First-principles data

Calculations on the scandium niobium boride ScNbB<sub>4</sub> (No. 191) with PBEsol yield a net spin moment of 0.00 μB per atom.